Simulation summary

We ran r2SCAN+rVV10 on Hf3 Se1 Te1 in I4mm and found that its formation enthalpy is -0.89 eV atom⁻¹.